{"formula": "Y2PdPt3Ge4", "sg": "P-4m2, No. 115", "xc": "r2SCAN meta-GGA", "unscreened Drude ħω_p [eV]": 4.71, "minimum Drude plasma frequency over polarization directions [eV]": 3.32, "energy of the lowest plasmon mode [eV]": 15.77, "plasmonic FOM (−Re ε/Im ε) at 633 nm": 0.36, "solar absorptance of an opaque sample [%]": 42, "daylight transmittance of a 10 nm film [%]": 40}
{"formula": "C10H12N2O5S", "sg": "P2_1, No. 4", "xc": "r2SCAN+rVV10", "valence-band separation E_v1 − E_v2 [eV]": 0.00}
{"formula": "Zr2Ir2Zn", "sg": "Immm, No. 71", "xc": "r2SCAN meta-GGA", "bulk modulus B [GPa]": 181}
{"formula": "ScIrGa", "sg": "P-62m, No. 189", "xc": "r2SCAN meta-GGA", "free-carrier plasma frequency [eV]": 3.42, "Fermi velocity v_F (rms) [×10⁵ m/s]": 3.62, "product of resistivity and mean free path [×10⁻¹⁶ Ω m²]": 16.6, "smallest principal plasma frequency [eV]": 2.63, "maximum plasma frequency [eV]": 4.62, "resistivity scaling figure of merit ρλ for the best axis [×10⁻¹⁶ Ω m²]": 9.39}
{"formula": "K3Tl(SeO3)2", "sg": "P-3, No. 147", "xc": "HSE06 hybrid DFT", "theoretical min. direct gap [eV]": 4.58, "theoretical band gap including spin-orbit coupling [eV]": 3.87, "theoretical lowest direct energy gap with spin–orbit effects [eV]": 4.08}
{"formula": "monoclinic K3Fe(CN)6", "sg": "P21/c", "xc": "r2SCAN meta-GGA", "effective mass of electrons at an angle of 18° to the crystallographic a axis [m₀]": 20, "electron effective mass along b [m₀]": 27, "electron effective mass m_e* at 18° from the (001) normal [m₀]": 33}
{"formula": "Mg5In6", "sg": "C2/m, No. 12", "xc": "r2SCAN meta-GGA", "average QTAIM charge of Mg [e]": 1.36, "average QTAIM charge of In [e]": -1.14}
{"formula": "LiPb2SbS4", "sg": "Imma, No. 74", "xc": "r2SCAN meta-GGA", "n(S 3p) per atom summed over filled states": 4.7, "occupied S 3p band center relative to the Fermi level [eV]": -3.06}